Simulation summary

Calculations on CaScRuO6 (calcium scandium ruthenium oxide) (P-31c, #163) with DFT (r2SCAN) yield an occupation n_3d per Sc atom of 1.2, an occupied Sc 3d band centre relative to EF of -3.15 eV, an occupation n_4d per Ru atom of 5.2, an occupied Ru 4d band centre relative to EF of -5.61 eV, an occupation n_2p per O atom of 4.8 and an occupied O 2p band centre relative to EF of -2.70 eV.